r2SCAN meta-GGA gives Y6Au2C (space group P21/c) a 4d-projected electron count per Y site in the occupied bands of 2.0, an occupied Y 4d band center relative to the Fermi level of -1.65 eV, a 5d-projected electron count per Au site in the occupied bands of 9.5, an occupied Au 5d band center relative to the Fermi level of -4.97 eV, a 2p-projected electron count per C site in the occupied bands of 3.4 and an occupied C 2p band center relative to the Fermi level of -2.28 eV. r2SCAN meta-GGA predicts that InPtPd6 (space group C2/m) has a 5p-projected electron count per In site in the occupied bands of 1.9 and an occupied In 5p band center relative to the Fermi level of -3.60 eV. r2SCAN+rVV10 predicts that TlSrZnBr5 (space group C2/c) has a 6s-projected electron count per Tl site in the occupied bands of 2.0, a DOS-weighted average of E − E_VBM over occupied Tl 6s states of -3.03 eV, a 6p-projected electron count per Tl site in the occupied bands of 0.8, a 3d-projected electron count per Zn site in the occupied bands of 10, a DOS-weighted average of E − E_VBM over occupied Zn 3d states of -5.45 eV and a 4p-projected electron count per Br site in the occupied bands of 5.6. r2SCAN meta-GGA gives In11Ca3 (space group Immm) a 5s-projected electron count per In site in the occupied bands of 1.2, an occupied In 5s band center relative to the Fermi level of -5.54 eV, a 5p-projected electron count per In site in the occupied bands of 2.2 and an occupied In 5p band center relative to the Fermi level of -3.17 eV.